First-principles data

r2SCAN+rVV10 predicts that the reaction Ga(C2H5)2* → GaC2H5* + H* + C2H4(g) (β-hydride elimination; the group's β H atom goes to a surface Ge atom that is three or more bonds from its site) at the two atoms of one dimer (Ge-Ga(C2H5)2 and Ge-H) on otherwise clean Si(001)-2×1, with its top layer of Ge (2.36 nm² cell) (remark: the surface rearranged as it relaxed) has a length of the new hydrogen–germanium bond in the reaction product of 1.54 Å.